| compound | space group | theory | result |
|---|---|---|---|
| HfTaCr | Imma | r²SCAN | N(E_F) with SOC 1.09 per eV per atom; cohesion energy calculated with SO coupling 5.62 eV/atom |
| Cs2TlI4 | #139 | r2SCAN+rVV10 | N(E_F) with SOC 0.14 per eV per atom |
| Pd5Au2Zn | #139 | r²SCAN | N(E_F) with SOC 0.64 per eV per atom |
| Hf2TaAg | P4/mmm | r²SCAN | N(E_F) with SOC 0.66 per eV per atom |